* OH-terminated amorphous Al2O3 (7.2 OH nm⁻²), C atom (bonded to 2 H and 2 C) of intact adsorbed EtCOOH, surface coverage 0.90 nm⁻²: HSE06 ΔSCF on r²SCAN+rVV10 geometries (remark: not checked against measurements; one small patch, and a learned potential made the glass; the surface is metastable, as it has a lower form) core-level C 1s binding-energy shift (relative to C bonded to 2 H and 2 C in gaseous EtCOOH) -0.23 eV
* bare Mo(110), C atom (bonded to 3 H and C) of intact adsorbed EtSH, coverage 0.89 per nm²: PBEsol ΔSCF on r²SCAN+rVV10 geometries (remark: not checked against measurements; at best metastable, as a reacted form is lower; the hole is probably overscreened in this small cell; a charge-transfer final state, so the main line may lie higher) core-level C 1s binding-energy shift (relative to C bonded to 3 H and C in gaseous EtSH, after adding the adsorbate-free surface's work function) -0.90 eV
* bare C54-phase TiSi2(001), C atom (bonded to H, 2 C and Ru, and to Ti of the surface; C-C 1.49 Å, C-Ru 2.23 Å, C-surface Ti 2.39 Å) of intact adsorbed RuCp2, surface coverage 0.64 nm⁻²: RPBE ΔSCF on r²SCAN+rVV10 geometries (remark: not checked against measurements; the thin slab distorts; the surface is metastable, as it has a lower form; partly dissociated, with a bond stretched by over 18%) binding-energy shift ΔE_B of the C 1s level from that of C bound to H, 2 C and Ru in gaseous Cp2Ru after addition of the adsorbate-free surface's work function φ -1.91 eV
* α-cristobalite SiO2(101) slab with single (Q3) silanols at a coverage of 4.9 nm⁻², C atom (in C8H23HfN4; bonded to 3 H and C; one of 2 alike) of the adsorbed product of the step O-Hf(NEtMe)3* + Me2NNH2 → O-Hf(NEtMe)2(NHNMe2)* + HNEtMe (earlier: Hf(NEtMe)4 binds at O-H and loses NEtMe as HNEtMe), surface coverage 0.61 nm⁻²: r²SCAN ΔSCF on r²SCAN+rVV10 geometries (remark: not checked against measurements; the product may have lower forms) carbon 1s core-electron binding energy shift (ΔCEBE) from the C site with 3 H and one C as bonded neighbours in an isolated TEMAH molecule -0.44 eV, initial-state part of the C 1s shift (relative to C bonded to 3 H and C in gaseous Hf(NEtMe)4) 0.20 eV, final-state (screening) part of the C 1s shift (relative to C bonded to 3 H and C in gaseous Hf(NEtMe)4) -0.64 eV